{"compound": "tetragonal bismuth oxytelluride", "space_group": "#139", "system": "bromine-for-tellurium substitution (Br_Te), site fraction 1/5", "method": "PBEsol", "density of electronic states g(E) within roughly 0.4 eV on either side of the Fermi level [states/eV per atom]": 0.130}
{"compound": "Fr2Tl3I5", "space_group": "C2/m", "system": "(010) surface, 7.6 Å film", "method": "r2SCAN+D3(BJ)-ATM", "conduction band minimum below the vacuum level [eV]": 1.90}
{"compound": "cubic ScPdAuZn", "space_group": "#216", "method": "r²SCAN", "density of electronic states g(E) within roughly 0.4 eV on either side of the Fermi level [states/eV per atom]": 0.457}
{"compound": "wolframite-type ScTaO4", "space_group": "P2/c", "system": "Nb substituting for Sc, 1 in 4", "method": "r2SCAN+D3(BJ)", "energy of substitution [eV]": 4.53}
{"compound": "tetragonal Ta2AuAl", "space_group": "#123", "method": "HSE06", "remark": "doubtful: it includes the strain energy of another functional's geometry", "E_f [eV atom⁻¹]": -0.21}
{"compound": "FeAu4", "space_group": "I4/mmm", "system": "(101) surface, 8.4 Å film", "method": "HSE06", "density of electronic states g(E) within roughly 0.2 eV on either side of the Fermi level [states/eV per atom]": 0.275, "spin polarization ratio near the Fermi energy [%]": -9.53, "largest single-site spin moment (m_max) [μ_B]": 3.477}
{"compound": "tetragonal Tl2HgGeTe4", "space_group": "#121", "method": "PET-OMAD-S (machine-learned potential)", "E_f [eV atom⁻¹]": -0.17}
{"compound": "monoclinic RbK3Cd2Sn2", "space_group": "#6", "system": "neutral cadmium on the potassium site (Cd_K) (site 2 of 3), cell size N_atoms = 32", "method": "r²SCAN", "avg. 1NN radial relaxation around the defect (+ outward, − inward) [angstrom]": -0.119, "max. displacement of host atoms [angstrom]": 0.544}
{"compound": "monoclinic SrBiO2Br", "space_group": "#11", "system": "(010) facet, t_film = 6.4 Å", "method": "LDA", "remark": "doubtful: the cell's symmetry or starting geometry may have kept it from a lower structure", "calculated lowest direct band-gap energy E_dir [eV]": 3.142}
{"compound": "Pt6ZnSb", "space_group": "Fm-3m", "system": "neutral Zn vacancy, 32-atom cell", "method": "PBEsol", "density of electronic states g(E) within roughly 0.4 eV on either side of the Fermi level [states/eV per atom]": 0.605}
{"compound": "cation-ordered rock salt lithium orthoniobate", "system": "scandium-for-niobium substitution (Sc_Nb), site fraction 1/4", "method": "HSE12", "calculated maximum bandgap in the neighbourhood of the Fermi energy [eV]": 3.547, "calculated electronic gap between occupied and empty levels [eV]": 1.646, "net spin magnetic moment per cell [μ_B]": 2, "largest single-site spin moment (m_max) [μ_B]": 0.616}
{"compound": "Mg14AgIn", "space_group": "P4/mmm", "system": "neutral Mg vacancy (site 5 of 5), 32-atom cell", "method": "PBEsol", "density of electronic states g(E) within roughly 0.4 eV on either side of the Fermi level [states/eV per atom]": 0.435}